| Compound | Space group | Theory | Lowest optical phonon frequency at Γ (imaginary shown as negative) [cm⁻¹] |
|---|---|---|---|
| Co<sub>3</sub>Ni<sub>2</sub>Si<sub>10</sub> | C2/m | PBEsol | 73.11 |